Computed values

r²SCAN+rVV10 gives CsGaTe2 (C2/c) an enthalpy of formation of -0.89 eV/atom.
r²SCAN with independent particles and G0W0's gap, where absorption reaches 1 per μm gives Mg6NbO8 (Cmmm) (remark: by direct transitions alone, 2.47 eV above the indirect gap) a photon energy at which the absorption coefficient reaches 1 μm⁻¹ of 4.54 eV.
r²SCAN predicts that tetragonal GaRb2Te4Tl (I-42m, tetragonal) (temperature: 300) has a c-axis κ_lat at 300 K from first-principles Boltzmann transport (r²SCAN) of 1.31 W m⁻¹ K⁻¹.
r²SCAN+rVV10 gives the (100) surface of Cs5RbIn2Bi2As2 (C2/m) an ionization potential of 2.23 eV.